Computed values

| Crystal | Space group | System | Theory | Remark | Result |
|---|---|---|---|---|---|
| H atom elimination from AlH(SiH3) upon gas-phase electron capture to leave the Al(SiH3)⁻ anion | - | - | r²SCAN-D4//ωB97X-D3(BJ) | not checked against measurements | thermodynamic threshold (T = 0 K) 1.48 eV |
| gaseous MoCl(NH2) | - | name: amidochloromolybdenum | binary-encounter-Bethe (BEB) theory on Hartree-Fock orbitals with an ωB97M-V threshold | not checked against measurements; Hartree-Fock's electronic state may differ from DFT's | total electron impact ionisation cross-section at 70 eV 10.9 Å²; total electron impact ionisation cross-section at 100 eV 10.5 Å²; total electron impact ionisation cross-section at 200 eV 8.33 Å²; total electron impact ionisation cross-section at 500 eV 4.89 Å²; total electron impact ionisation cross-section at 1000 eV 2.96 Å² |
| amorphous indium gallium zinc oxide with an atomic ratio of In:Ga:Zn = 1:1:2 | - | O atom (bonded to 1 In and 3 Zn; 2.97 Å from the defect) at an O vacancy (charge 0; the missing O was bonded to 2 In and 2 Zn; nearest metals Zn at 1.7 Å, In at 1.8 Å, In at 2.5 Å, Zn at 2.6 Å and Zn at 3.5 Å) | r2SCAN meta-GGA | such values missed their lab check; a learned potential made the glass | ¹⁷O quadrupolar coupling constant C_Q -3.36 MHz; quadrupolar asymmetry 0.17 |
| Al(C2H5)Cl2 adsorbed on Al-terminated Al3Ta(110) | - | - | RPBE//rev-vdW-DF2 | the same calculation in rev-vdW-DF2 missed its lab check | energy of adsorption (negative = exothermic) -1.08 eV; E_f (vs. Al(s), CH4(g), HCl(g), H2(g)) -1.57 eV |
| NH3 on bare silicon(111), (2×2) with adatoms and rest atoms | - | 0.65 intact molecules per nm² | r²SCAN+rVV10 | - | min. d(N–Si), adsorbate N to surface Si 2.02 Å; largest adsorption-induced change in N-H bond length 0.005 Å |
| monoclinic ZrO2 (P21/c) alloyed with Si at 6.25% of the metal sites | - | +1% biaxial strain relative to the polar phase's (001) plane, lowest-energy orientation for this phase, one Zr30Si2O64 SQS cell | r²SCAN+rVV10 | - | β angle 100.1 °; volume per cation 34.91 Å3; in-plane film stress, averaged over the two in-plane directions (tensile > 0) -1.6 GPa |
| amorphous InGaZnO4 of low density (5.53 g/cm³) | - | O atom (bonded to 1 In and 2 Ga; 3.79 Å from the defect) at an O vacancy holding two H (charge +2; as one H on metal and a hydroxyl; the missing O was bonded to 1 Ga and 2 Zn; nearest metals Ga at 2.1 Å, Zn at 2.2 Å, Zn at 2.5 Å, Zn at 3.3 Å and Ga at 3.9 Å) | HSE06 on r²SCAN geometries | such values missed their lab check; a learned potential made the glass | ¹⁷O quadrupolar coupling constant C_Q 6.47 MHz |
| a-HfO2 with a surface OH coverage of 6.7 per nm² | - | tetrakis(dimethylamido)hafnium adsorbed on a full inhibitor layer of iodoethane (bound by EtI → C2H5* + I*; 1.7 per nm²), less one molecule per cell,, in-plane cell area 1.19 nm² | transition-state theory on ωB97M-V//r²SCAN+rVV10 | not checked against measurements; one patch of a glass that a learned potential made; with estimated vibrations | Arrhenius activation energy for molecular desorption (250 °C) 1.66 eV; log10[k_des,mol (s⁻¹)] at 150 °C 2.9; log10[k_des,mol (s⁻¹)] at 250 °C 6.7; log10[k_des,mol (s⁻¹)] at 350 °C 9.3 |
| dried amorphous SiO2, with strained, exposed Si and 1.4 free OH per nm² | - | C atom (bonded to 2 C and S) of intact adsorbed PhSH, coverage 0.69 per nm² | r²SCAN+rVV10 | one small patch, and a learned potential made the glass; the surface is metastable, as it has a lower form | C–C bond length 1.39 Å; internuclear distance of the carbon-sulfur bond 1.79 Å; height h above the top non-H atom of the adsorbate-free slab 0.4 Å |
| SiO2 on Si(001) (model 3) | - | O atom (bonded to 2 Si at 1.63 to 1.65 Å with an angle of 132°; 3.3 Å from the defect's centre; 1.7 Å into the amorphous SiO2 from the interface) at an O vacancy (charge 0; 0.4 Å into the Si from the interface) in a stack | r²SCAN ΔSCF on HSE06 geometries | atoms' shifts narrowly missed their lab check; one small model of the interface | O 1s XPS peak shift toward higher binding energy from the average position inside the amorphous SiO2 before the defect is introduced -0.75 eV |
| the reaction dmap* → CH3N(CH3)CHCH(CH3)O* + H* on Ni/Si-terminated NiSi(111) | - | dmap: 1-dimethylamino-2-propoxide | r²SCAN+rVV10//rev-vdW-DF2 | the same calculation in rev-vdW-DF2 missed its lab check | activation barrier relative to the adsorbed reactant 1.28 eV |
| the reaction O3* → O2* + O* on Rh(111) precovered with 9.9 O per nm² | - | 1.01 nm² cell | harmonic transition-state theory on RPBE//rev-vdW-DF2 | the layer rearranges into a higher form than its reference, and a lower one may exist; it may split as it lands; the saddle has no imaginary mode on a rigid slab; the search may have missed a lower arrangement of the layer | log10 of the forward rate constant in s⁻¹ at 200 °C 11.2; log10 of the forward rate constant in s⁻¹ at 300 °C 11.4; log10 of the forward rate constant in s⁻¹ at 400 °C 11.6 |
| gaseous SbH2(iPr) | - | name: dihydrido(isopropyl)antimony | binary-encounter-Bethe (BEB) theory on Hartree-Fock orbitals with an ωB97M-V threshold | not checked against measurements | σ_max (total electron-impact ionization) 13.6 Å²; electron energy at the peak of the ionisation cross section 66 eV |
| bare Mo(110) slab | - | Cl atom (bonded to 3 Mo of the surface; one of 4 alike) of reacted Si2Cl6 (split into 2 × ClSi (on Mo) and 4 × Cl (on Mo)), coverage = 0.89/nm2 | RPBE ΔSCF on r²SCAN+rVV10 geometries | its lab check passed, but had no case like this; other products may be lower | BE(Cl 2p3/2) relative to the Fermi edge with single-line experimental calibration 199.28 eV |
| wurtzite AlN alloyed with Gd at 8.33% of the cation sites | - | (0001) film, 0% epitaxial strain, one Al44Gd4N48 SQS supercell | DFT (PBEsol) | the same calculation in r2SCAN+rVV10 missed its lab check | ordinary component of the high-frequency dielectric tensor, E ⊥ c 4.92; ion-clamped dielectric constant parallel to c 5.11 |
| wurtzite AlN with Ca on 4.17% of the cation sites and Ta on 2.08% of the cation sites | - | stress-free, one quasi-random Al45Ca2TaN48 cell | r²SCAN+rVV10 | - | volume per cation 21.37 Å3; c/a lattice parameter ratio 1.594; average internal parameter u 0.3829 |
| reaction RuF4(g) → RuF3(g) + F(g) | - | - | B2GP-PLYP-D3(BJ)//ωB97X-D3(BJ) | not checked against measurements | BDE(0 K) 3.44 eV |
| tetragonal (P42/nmc) HfO2 with Gd on 6.25% of the cation sites and Ta on 6.25% of the cation sites | - | stress-free, one quasi-random Hf28Gd2Ta2O64 cell | r2SCAN meta-GGA | not checked against measurements; the tetragonal cell is distorted, and is tetragonal only on average | average high-frequency dielectric constant ε∞ 4.74 |
| isolated neutral Ne–Tc diatomic system | - | lowest state found, E(AB) − E(A) − E(B) | scalar-relativistic MP2 | not checked against measurements | interaction energy at a separation of 2.2 Å 0.848 eV; interaction energy at a separation of 2.4 Å 0.505 eV; interaction energy at a separation of 2.6 Å 0.307 eV; interaction energy at a separation of 2.8 Å 0.185 eV |
| cadmium(II) telluride (CdTe) | F-43m | four-layer ABAB-stacked (hexagonal) inclusion on (111), both interfaces combined, period 61 Å | HSE06 on r²SCAN geometries | not checked against measurements; a shift away from the gap comes only from the repetition | calculated band-gap shrinkage -0.005 eV; valence band edge shift with respect to the perfect crystal 0.006 eV; conduction band offset relative to the perfect crystal (positive upward) 0.011 eV |
| amorphous indium gallium zinc oxide with an atomic ratio of In:Ga:Zn = 2:1:1 | - | H atom (of a hydroxyl; nearest O at 0.979 and 1.99 Å; its O has Zn at 2.05 Å (which has 4 O), In at 2.23 Å (6 O), In at 2.25 Å (6 O)) at interstitial H (charge -1; as a hydroxyl; nearest metals In at 2.6 Å, Zn at 2.6 Å, In at 2.6 Å, In at 2.6 Å and Zn at 2.7 Å) | LAK on r²SCAN geometries | such values missed their lab check, which had only other elements; a learned potential made the glass; it may ionize in a larger cell; metals trap two of the electrons, and in HSE06 such forms are almost never as stable as charge +1 | quadrupolar coupling C_Q(²H) 0.249 MHz; quadrupolar asymmetry 0.05 |
| gaseous BF2(py) | - | name: difluoro(pyridine)boron | ωB97M-V//ωB97X-D3(BJ) | not checked against measurements | adiabatic ionisation energy 5.96 eV |
| Ta(CH3O)4* on Si-terminated TaSi2(10-12) | - | - | RPBE//rev-vdW-DF2 | the same calculation in rev-vdW-DF2 missed its lab check | E_f (vs. Ta(s), CH4(g), H2O(g), H2(g)) 2.00 eV |
| a-In-Zn-O (cation ratio In:Zn = 1:1) | - | In atom (bonded to 5 O; 3.06 Å from the defect) at an O vacancy holding two H (charge 0; as two H on metals; the missing O was bonded to 2 In and 1 Zn; nearest metals Zn at 1.9 Å, In at 2.0 Å, In at 2.1 Å, In at 3.1 Å and In at 3.4 Å) | HSE06 on r²SCAN geometries | such values missed their lab check, which had only other elements; a learned potential made the glass; includes a lasting rearrangement of the glass | ¹¹⁵In NMR quadrupolar coupling parameter C_Q 252 MHz |
| Si2N2O | Cmc21 | Al on Si's site next to interstitial H, charge -1, spin 1/2, about C1 symmetry, nucleus: O with 2 Si at 1.62 Å, 2.39 Å from the atom with the most spin | r²SCAN on HSE06 geometries | this charge is never the stable one | ¹⁷O CQ -5.20 MHz; atomic spin population (Voronoi partitioning) 0.030 electrons |
| SiH3/Ru(0001), clean surface | - | coverage 0.99 per nm², reacted: split into SiH (on Ru) and 2 × H (on Ru), 2 Si-H bonds opened | RPBE | the same calculation in r2SCAN+rVV10 missed its lab check; other products may be lower | reactive adsorption energy relative to the gas-phase molecule (negative = exothermic) -3.75 eV |
| GaSb | F-43m | Cd on Ga's site at the intrinsic stacking fault on (111), charge -1 | r2SCAN meta-GGA | - | QTAIM charge of Cd in the site adjacent to the fault plane 0.30 e; shortest interatomic distance from Cd at the site adjacent to the fault plane (closest site) 2.761 Å; cadmium Bader net charge away from the fault (bulk-like site) 0.29 e; Cd nearest-neighbour distance far from the fault plane 2.751 Å |
| an isolated pair of neutral In and Hg atoms | - | lowest electronic state found, head-on collision, by centre-of-mass energy | scalar-relativistic PBE0 | not checked against measurements | internuclear separation at closest approach for E = 1000 eV 0.764 Å; internuclear separation at closest approach for E = 3000 eV 0.562 Å |
| elemental tantalum (Ta) | Im-3m | substitutional S on the Ta site at the maximum of the generalized stacking fault energy (GSFE) curve for 1/2[1-11] slip on the (110) plane | PBEsol on r²SCAN geometries | not checked against measurements; a lower structure may be missing | segregation energy at the site closest to the fault plane (negative = bound) -0.717 eV |
| amorphous indium gallium zinc oxide with an atomic ratio of In:Ga:Zn = 1:4:1 | - | O atom (bonded to 4 Ga; 3.12 Å from the defect) at interstitial H (charge +1; as a hydroxyl; nearest metals Ga at 2.4 Å, Ga at 2.5 Å, Ga at 2.6 Å, Ga at 2.6 Å and In at 2.7 Å) | r2SCAN meta-GGA | such values missed their lab check; a learned potential made the glass | ¹⁷O quadrupolar coupling constant C_Q -2.29 MHz; quadrupolar asymmetry 0.45 |
| face-centered cubic Rh(111) coated with a thin melt-quenched SiC film | - | film areal density 44×10¹⁴ cm⁻², averaged over 2 structural models, A = 100 Å² | r2SCAN meta-GGA | a learned potential made the layer | mean Rh-Si bond length between added atoms and substrate 2.40 Å |
| 4H-carborundum | - | vanadium atom occupying a C lattice site, polytype 4H, cubic-like (k) C position, uncharged, 3 unpaired e⁻, V displaced on relaxation to an interstitial-like position next to the vacated site, 1E20 defects/cm3, directional mean | r²SCAN + T-matrix and Boltzmann transport | this method missed its lab check; leaves out scattering by the defect's spin or reorientation | lattice contribution to the thermal conductivity at 200 K 295 W/(m·K); lattice contribution to the thermal conductivity at 400 K 123 W/(m·K); lattice contribution to the thermal conductivity at 600 K 84.3 W/(m·K) |